At the r2SCAN+rVV10 level, the sodium bismuth selenide NaBiSe₂ [R3̄m] shows a nearest-neighbour Bi–Se distance of 2.95 angstrom and a nearest-neighbour Na–Se distance of 3.01 angstrom. At the r2SCAN+U level, FrMnInF6 [Imma] shows a nearest-neighbour In–F distance of 2.06 angstrom, a nearest-neighbour Mn–F distance of 2.06 angstrom and a nearest-neighbour Fr–F distance of 3.16 angstrom.